1. tetragonal (P42/nmc) ZrO2 with uncompensated O vacancies on 1.56% of the O sites, no applied stress or strain, modeled with a Zr32O63 cell: HSE06 on r2SCAN+rVV10 geometries (remark: not checked against measurements) calculated band gap (counting any defect levels) 2.24 eV
2. gaseous RuCl(CO)3, name: tricarbonylchlororuthenium: binary-encounter-Bethe (BEB) theory on Hartree-Fock orbitals with an ωB97M-V threshold (remark: not checked against measurements; Hartree-Fock's electronic state may differ from DFT's) peak total electron-impact ionization cross section 15.4 Å², electron energy at the peak of the ionization cross section 86 eV
3. gas-phase dissociative electron attachment e⁻ + Ru(PhEt)(dmbd) → Ru(dmbd)⁻ + PhEt, PhEt: ethylbenzene, dmbd: 2,3-dimethylbutadiene: PBE0-D3(BJ)//ωB97X-D3(BJ) (remark: not checked against measurements) thermochemical threshold energy at 0 K 2.73 eV
4. HF/fluorinated In2O3(111) (bixbyite, 3.4 HF per nm² adsorbed on a surface with 3.4 bridging F per nm²), reaction HF(g) → HF(surface, split or whole), 1.78 nm² supercell: HSE06//r2SCAN+rVV10 (remark: not checked against measurements; a rebuilt layer, which a real surface needn't reach) mean reaction energy (from zero up to this coverage) -1.09 eV, mean reaction energy (from 2.3 per nm² up to this coverage) -1.10 eV
5. bare (110) face of molybdenum, bis(cyclopentadienyl)dihydridomolybdenum adsorbed on a full inhibitor layer of aniline (bound by aniline → C6H6N* + ½ H2; 2.6 per nm²), surface cell area 1.54 nm²: transition-state theory on rev-vdW-DF2//r2SCAN+rVV10 (remark: not checked against measurements; with estimated vibrations) Arrhenius activation energy of molecular desorption (250 °C) 0.57 eV, log10 of the rate constant of molecular desorption in s⁻¹ (150 °C) 10.2, log10 of the rate constant of molecular desorption in s⁻¹ (250 °C) 11.6, log10 of the rate constant of molecular desorption in s⁻¹ (350 °C) 12.4
6. amorphous indium gallium zinc oxide with an atomic ratio of In:Ga:Zn = 4:1:1, In atom (bonded to 5 O; 3.89 Å from the defect) at an O vacancy holding two H (charge +2; as one H on metal and a hydroxyl; the missing O was bonded to 3 In and 1 Ga; nearest metals In at 2.2 Å, In at 2.2 Å, In at 2.3 Å, Ga at 2.4 Å and In at 3.1 Å): r2SCAN (remark: not checked against measurements; a learned potential made the glass; without the cell's charged background, about 0.2 eV higher per unit of positive charge; with the core hole its sign may differ) initial-state In 1s binding-energy shift (relative to its element's mean in the defect-free film) 0.27 eV, initial-state In 1s binding-energy shift (relative to the same atom without the defect) 0.32 eV
7. Ni2Al3 in P-3m1, randomly placed Ni vacancies, 6.0 per 100 lattice sites, or 15% of the Ni sites, atoms at rest, averaged over directions: LDA + Kubo-Greenwood on PBEsol geometries (remark: not checked against measurements) residual resistivity 31.9 μΩ cm, residual resistivity per defect concentration 5.3 μΩ cm per % of sites
8. gas-phase ion-pair formation e⁻ + BCl(OiPr) → B(OiPr)⁺ + Cl⁻ + e⁻: CCSD(T)//ωB97X-D3(BJ) (remark: not checked against measurements) thermochemical threshold energy at 0 K 8.17 eV
9. dissociative ionization of gas-phase C2H5Cl by electron impact to give C2H5⁺ + Cl + 2e⁻, parent molecule: chloroethane: CCSD(T)//ωB97X-D3(BJ) thermochemical threshold energy at 0 K 11.64 eV
10. one Mo atom on free-standing monolayer 1H-WSe2 with one W vacancy, at the transition state for passing through: r2SCAN+rVV10 height above the sheet's mid-plane 2.22 Å, Bader charge of Mo 0.99 e, Hirshfeld moment of Mo 2.45 μB, net spin moment 0 μB, shortest Mo-Se distance 2.37 Å, deformation energy of the sheet 1.01 eV
11. gas-phase oxidative addition RhCp(CO) + Si2H6 → Rh(SiH3)2Cp(CO): ωB97X-D3(BJ) Si-Si distance (broken bond, in the product) 2.98 Å, Si-Si Mayer bond order (broken bond, in the product) 0.12, Rh-Si distance (shorter new bond in the product) 2.32 Å, Rh-Si Mayer bond order (shorter new bond in the product) 0.85, Rh-Si distance (longer new bond in the product) 2.33 Å, Rh-Si Mayer bond order (longer new bond in the product) 0.84
12. gallium zinc oxide (amorphous, 2 Ga per 1 Zn), 12 non-hydroxyl O atoms (those within 4 Å of the defect) at interstitial H (charge +1; as a hydroxyl; nearest metals Ga at 2.4 Å, Zn at 2.5 Å, Zn at 2.5 Å, Ga at 2.7 Å and Ga at 2.8 Å): r2SCAN (remark: not checked against measurements; a learned potential made the glass; without the cell's charged background, about 0.2 eV higher per unit of positive charge) mean initial-state O 1s binding-energy shift (relative to the same atoms without the defect) 0.15 eV
13. gaseous SnFCl3: PBE0-D3(BJ) Sn-F distance (centre to ligand) 1.894 Å, Sn-Cl distance (centre to ligand) 2.281 Å, intrinsic atomic orbital charge on the central Sn 1.54 e, Bader charge on the central Sn 2.23 e
14. low-density amorphous structure of InGaZnO4 at 5.24 grams per cubic centimetre, O atom (bonded to 1 In and 3 Zn at 1.93 to 2.21 Å), non-defective cell, melt-quench realization 1: r2SCAN with semicore states (remark: such values missed their lab check; a learned potential made the glass) quadrupole coupling C_Q of ¹⁷O 1.98 MHz
15. c-C(CHCH)CCHCHCH/Ir(211): rev-vdW-DF2 (remark: this method missed its lab check) formation energy (against CH4(g) and H2(g)) 5.85 eV
16. amorphous indium gallium zinc oxide with an atomic ratio of In:Ga:Zn = 1:1:2, Ga atom (bonded to 4 O; to 5 O without the defect; 2.46 Å from the defect) at an O vacancy holding one H (charge +1; as H on metal; the missing O was bonded to 1 In, 1 Ga and 2 Zn; nearest metals Zn at 2.0 Å, Zn at 2.0 Å, In at 2.2 Å, Ga at 2.5 Å and Zn at 3.4 Å): r2SCAN (remark: not checked against measurements; a learned potential made the glass; without the cell's charged background, about 0.2 eV higher per unit of positive charge; with the core hole its sign may differ) initial-state Ga 1s binding-energy shift (relative to its element's mean in the defect-free film) 0.59 eV, initial-state Ga 1s binding-energy shift (relative to the same atom without the defect) 0.17 eV